r2SCAN+rVV10 gives Ti$_2$Ra$_3$S$_7$ (#139) an electron density of states mass of 0.75 m_e, an effective density of conduction states at 300 K of 1.6e+19 per cm³, a distance to the next conduction band of 0.01 eV, a hole mass of 0.83 m_e, a hole density of states mass of 1.8 m_e and an effective density of valence states at 300 K of 6e+19 per cm³. r2SCAN+rVV10 gives XeF$_3$ (#14) an electron density of states mass of 3.4 m_e, an effective density of conduction states at 300 K of 1.6e+20 per cm³, a distance to the next conduction band of 0.00 eV, a hole mass of 13 m_e, a hole density of states mass of 17 m_e and an effective density of valence states at 300 K of 1.8e+21 per cm³. r2SCAN predicts that Hf$_2$ZnCaN$_4$ (#63) has an electron density of states mass of 0.83 m_e, an effective density of conduction states at 300 K of 1.9e+19 per cm³, a distance to the next conduction band of 0.07 eV, a hole mass of 0.91 m_e, a hole density of states mass of 1.1 m_e and an effective density of valence states at 300 K of 2.9e+19 per cm³. r2SCAN+rVV10 gives InTlBrCl (#160) an electron density of states mass of 1.2 m_e, an effective density of conduction states at 300 K of 3.3e+19 per cm³, a distance to the next conduction band of 1.71 eV, a hole mass of 0.40 m_e, a hole density of states mass of 0.42 m_e and an effective density of valence states at 300 K of 6.9e+18 per cm³. r2SCAN predicts that In2Mo3O12 (Pbcn) has an electron density of states mass of 8.4 m_e, an effective density of conduction states at 300 K of 6.1e+20 per cm³, a distance to the next conduction band of 0.00 eV, a hole mass of 10 m_e, a hole density of states mass of 6.6 m_e and an effective density of valence states at 300 K of 4.3e+20 per cm³. r2SCAN+U predicts that OsNi$_2$Na$_3$O$_6$ (#12) has an electron density of states mass of 2.5 m_e, an effective density of conduction states at 300 K of 1e+20 per cm³, a distance to the next conduction band of its spin of 0.53 eV, a hole mass of 6.4 m_e, a hole density of states mass of 11 m_e and an effective density of valence states at 300 K of 9.2e+20 per cm³. r2SCAN gives NaTl2GaF6 (Fm-3m) an electron density of states mass of 1.2 m_e, an effective density of conduction states at 300 K of 3.2e+19 per cm³, a distance to the next conduction band of 1.15 eV, a hole mass of 1.9 m_e, a hole density of states mass of 11 m_e and an effective density of valence states at 300 K of 8.8e+20 per cm³. r2SCAN+rVV10 gives Cs2AgBiI6 (Fm-3m) an electron density of states mass of 0.56 m_e, an effective density of conduction states at 300 K of 1e+19 per cm³, a distance to the next conduction band of 2.29 eV, a hole mass of 0.38 m_e, a hole density of states mass of 1.1 m_e and an effective density of valence states at 300 K of 2.8e+19 per cm³. r2SCAN gives IrRb$_2$Cl$_2$F$_4$ (#12) an electron density of states mass of 31 m_e, an effective density of conduction states at 300 K of 4.3e+21 per cm³, a distance to the next conduction band of its spin of 1.73 eV, a hole mass of 7.1 m_e, a hole density of states mass of 7.1 m_e and an effective density of valence states at 300 K of 4.7e+20 per cm³. r2SCAN+rVV10 predicts that NpPr$_2$Cs$_2$Se$_6$ (#12) has an electron density of states mass of 7.0 m_e, an effective density of conduction states at 300 K of 4.7e+20 per cm³, a distance to the next conduction band of its spin of 0.00 eV, a hole mass of 4.2 m_e, a hole density of states mass of 5.7 m_e and an effective density of valence states at 300 K of 3.4e+20 per cm³. r2SCAN predicts that GaIr$_2$Ta$_2$Sb (#122) has an electron density of states mass of 0.42 m_e, an effective density of conduction states at 300 K of 6.9e+18 per cm³, a distance to the next conduction band of 0.00 eV, a hole mass of 0.69 m_e, a hole density of states mass of 1.2 m_e and an effective density of valence states at 300 K of 3.2e+19 per cm³. r2SCAN+rVV10 predicts that UCaK$_2$S$_4$ (#10) has an electron density of states mass of 2.8 m_e, an effective density of conduction states at 300 K of 1.1e+20 per cm³, a distance to the next conduction band of its spin of 0.15 eV, a distance to the conduction bottom of the other spin of 0.85 eV, a hole mass of 2.0 m_e and a hole density of states mass of 3.0 m_e. r2SCAN+rVV10 predicts that ScFr$_2$Br$_5$ (#123) has an electron density of states mass of 6.9 m_e, an effective density of conduction states at 300 K of 4.5e+20 per cm³, a distance to the next conduction band of 0.00 eV, a hole mass of 1.7 m_e, a hole density of states mass of 3.2 m_e and an effective density of valence states at 300 K of 1.4e+20 per cm³. r2SCAN+U gives Ni$_2$AgAsO$_6$ (#146) an electron density of states mass of 18 m_e, an effective density of conduction states at 300 K of 1.9e+21 per cm³, a distance to the next conduction band of its spin of 0.16 eV, a hole mass of 8.6 m_e, a hole density of states mass of 15 m_e and an effective density of valence states at 300 K of 1.4e+21 per cm³. r2SCAN predicts that Ba2CaMg3F12 (R-3m) has an electron density of states mass of 0.52 m_e, an effective density of conduction states at 300 K of 9.4e+18 per cm³, a distance to the next conduction band of 0.27 eV, a hole mass of 9.1 m_e, a hole density of states mass of 17 m_e and an effective density of valence states at 300 K of 1.7e+21 per cm³. r2SCAN+rVV10 predicts that AuLaCaTe$_3$ (#63) has an electron density of states mass of 0.90 m_e, an effective density of conduction states at 300 K of 2.1e+19 per cm³, a distance to the next conduction band of 0.01 eV, a hole mass of 0.74 m_e, a hole density of states mass of 0.98 m_e and an effective density of valence states at 300 K of 2.4e+19 per cm³. r2SCAN gives ScPdF$_6$ (#2) an electron density of states mass of 9.7 m_e, an effective density of conduction states at 300 K of 7.6e+20 per cm³, a distance to the next conduction band of its spin of 0.54 eV, a hole mass of 17 m_e, a hole density of states mass of 12 m_e and an effective density of valence states at 300 K of 1.1e+21 per cm³. r2SCAN predicts that ZnSrGe$_2$O$_6$ (#15) has an electron density of states mass of 0.38 m_e, an effective density of conduction states at 300 K of 6e+18 per cm³, a distance to the next conduction band of 2.02 eV, a hole mass of 5.0 m_e, a hole density of states mass of 7.3 m_e and an effective density of valence states at 300 K of 4.9e+20 per cm³. r2SCAN gives SrYb2O4 (Pnma) an electron density of states mass of 13 m_e, an effective density of conduction states at 300 K of 1.2e+21 per cm³, a distance to the next conduction band of its spin of 0.00 eV, a distance to the conduction bottom of the other spin of 3.04 eV, a hole mass of 3.3 m_e and a hole density of states mass of 2.2 m_e. r2SCAN+rVV10 predicts that C$_{16}$H$_{28}$Cl$_2$F$_6$P$_2$Pd (#2) has an electron density of states mass of 12 m_e, an effective density of conduction states at 300 K of 1.1e+21 per cm³, a distance to the next conduction band of 1.41 eV, a hole density of states mass of 21 m_e, an effective density of valence states at 300 K of 2.4e+21 per cm³ and a distance to the next valence band of 0.17 eV. r2SCAN gives chalcopyrite MgSiAs2 (I-42d) an electron density of states mass of 0.36 m_e, an effective density of conduction states at 300 K of 5.3e+18 per cm³, a distance to the next conduction band of 0.67 eV, a hole mass of 0.41 m_e, a hole density of states mass of 0.41 m_e and an effective density of valence states at 300 K of 6.5e+18 per cm³. r2SCAN predicts that MgSO$_4$ (#216) has an electron density of states mass of 0.65 m_e, an effective density of conduction states at 300 K of 1.3e+19 per cm³, a distance to the next conduction band of 3.13 eV, a hole mass of 3.6 m_e, a hole density of states mass of 16 m_e and an effective density of valence states at 300 K of 1.7e+21 per cm³. r2SCAN gives Sr$_2$Si$_5$N$_8$ (#31) an electron density of states mass of 2.0 m_e, an effective density of conduction states at 300 K of 6.9e+19 per cm³, a distance to the next conduction band of 0.00 eV, a hole mass of 1.8 m_e, a hole density of states mass of 3.0 m_e and an effective density of valence states at 300 K of 1.3e+20 per cm³. r2SCAN gives NpInY$_2$O$_8$ (#65) an electron density of states mass of 28 m_e, an effective density of conduction states at 300 K of 3.7e+21 per cm³, a distance to the next conduction band of 0.78 eV, a hole mass of 2.6 m_e, a hole density of states mass of 4.2 m_e and an effective density of valence states at 300 K of 2.1e+20 per cm³.